Simulation summary

* AlVO4 [C2/m, No. 12]: r2SCAN meta-GGA (remark: the crystal is unstable) energy released on reaction with ice 0.16 eV per molecule